First-principles data

α-cristobalite SiO2(101) with 4.9 single silanols per nm², band of the Si-O stretch of OH bonded to Si (mixed with the bend of OH bonded to Si; motion of the slab's own bonds; the lower in wavenumber of 2 such; one mode per cell) at the reacting site before the step Zr-O-H* + Hf(NMe2)4 → Zr-O-Hf(NMe2)3* + HNMe2 (earlier: ZrCl4 binds at O-H and loses Cl as HCl, then H2O replaces the grafted group's Cl with OH, releasing HCl (three times)), 1.6 nm² cell by rev-vdW-DF2 -> mean length of the stretching bonds 1.628 Å
(10-10)-oriented β-Si3N4 with 4.5 NH2 and 4.5 NH surface species per nm², band of the Si-N stretch of NH2 bonded to Hf and Si (mixed with the rock of NH2 bonded to Hf and Si; one mode per cell) at the reacting site after the step N-H* + HfCl4 → N-HfCl3* + HCl, cell area 1.3 nm² by rev-vdW-DF2 (remark: the product may have lower forms) -> mean length of the stretching bonds 1.809 Å
unpassivated Si(100) reconstructed into asymmetric dimers with p(2×2) periodicity, band of the symmetric Hf-C stretch of CH bonded to two C and Hf (one mode per cell) at the reacting site after the step HfCp(NMe2)3 → Hf(C5H5)(NMe2)2* + NMe2*, cell area 1.2 nm² by DFT-PBEsol (remark: the product may have lower forms) -> mean length of the stretching bonds 2.438 Å
Ru(0001), with a quarter layer of O in hcp hollows (2×2), band of the symmetric C-H stretch of CH3 bonded to N (6 modes per cell) at the reacting site after the step Hf(NMe2)4 → Hf(NMe2)3* + NMe2*, cell area 1.0 nm² by DFT-PBEsol (remark: the product may have lower forms) -> mean length of the stretching bonds 1.111 Å
AlN(10-10), with one OH on each top Al and one H on each top N, band of the antisymmetric Al-N stretch of NH bonded to three Al (one mode per cell) at the reacting site after the step O-H* + HfCl4 → O-HfCl3* + HCl, 0.9 nm² cell by rev-vdW-DF2 (remark: the product may have lower forms) -> mean length of the stretching bonds 1.884 Å
hydroxylated α-Al2O3(0001) (15.3 bridging OH/nm²), band of the O-H stretch of OH bonded to two Al (2 modes per cell) at the reacting site after the step O-H* + O-SiMe2(NMe2)* → (O)2SiMe2* + HNMe2 (earlier: SiMe2(NMe2)2 binds at O-H and loses NMe2 as HNMe2), cell area 1.4 nm² by DFT-PBEsol (remark: the product may have lower forms) -> mean length of the stretching bonds 0.968 Å
bare Ir(111), band of the symmetric Si-C stretch of CH3 bonded to Si (one mode per cell) at the reacting site after the step SiHMe3 → SiMe3* + H*, 1.0 nm² cell by rev-vdW-DF2 (remark: the product may have lower forms) -> mean length of the stretching bonds 1.891 Å
bare (110)-oriented Mo, band of the antisymmetric Mo-O stretch of O bonded to three Mo (the lower in wavenumber of 2 such; one mode per cell) at the reacting site after the step OMe* → O* + CH3* (earlier: OMe is adsorbed alone), cell area 1.1 nm² by DFT-PBEsol (remark: the product may have lower forms) -> mean length of the stretching bonds 2.062 Å